Simulation summary

The (104) surface plane of tetragonal yttrium cobalt germanide (YCo2Ge2) (I4/mmm) (no spin) was studied in r²SCAN, where its specific surface energy equals 1.56 J/m2.
The (012) surface plane of double perovskite La2MgIrO6 was studied in r²SCAN, where its specific surface energy equals 1.54 J/m2.
The (411) surface plane of tetragonal PdPt8 intermetallic (I4/mmm) was studied in r²SCAN, where its specific surface energy equals 1.85 J/m2.
The (111) surface plane of cubic hafnium copper nitride (Hf3Cu3N) (Fd-3m) was studied in r²SCAN, where its specific surface energy equals 2.03 J/m2.
The (11-22) surface plane of AlB2-type ThAl2 was studied in r²SCAN, where its specific surface energy equals 1.44 J/m2.
The (31-2) surface of Th5C4F (C2/m) was studied in r²SCAN, where its specific surface energy equals 1.14 J/m2.
Within r²SCAN, the (01-1) surface plane of triclinic Tl2SiSe3 (P-1) is found to have a specific surface energy of 0.10 J/m2.
Within r²SCAN+rVV10, the (011) surface plane of orthorhombic zirconium tin oxide (ZrSnO3) (Amm2) (remark: may be polar) is found to have a specific surface energy of 2.13 J/m2.
Within r²SCAN, the (131) surface plane of orthorhombic lanthanum nickel silicide (LaNiSi2) (Cmcm) (no spin) is found to have a specific surface energy of 1.26 J/m2.
Within r²SCAN, the (103) surface of CdIn2GeAs4 (I-42m) is found to have a specific surface energy of 0.64 J/m2.
Within r²SCAN, the (001) surface of ZrTaSi (I4/mmm) is found to have a specific surface energy of 1.87 J/m2.
The (31-1) surface of Ag16Cd8GeSi7S32 (Cm) was studied in r²SCAN (remark: perhaps lowered by a distortion), where its specific surface energy equals 0.48 J/m2.
Within r²SCAN, the (11-1) surface plane of monoclinic GePN3 (P2_1) (remark: may be polar) is found to have a specific surface energy of 1.77 J/m2.
Within r²SCAN, the (331) surface plane of Pr2Sn2O7 pyrochlore (remark: may be polar) is found to have a specific surface energy of 1.55 J/m2.
Within GGA-PBEsol, the (01-11) surface plane of trigonal vanadium carbide (V2C) (P-3m1) is found to have a specific surface energy of 2.76 J/m2.
Within r²SCAN, the (112) surface plane of tetragonal tantalum gallium boride (Ta4GaB) (P4/mcc) is found to have a specific surface energy of 3.01 J/m2.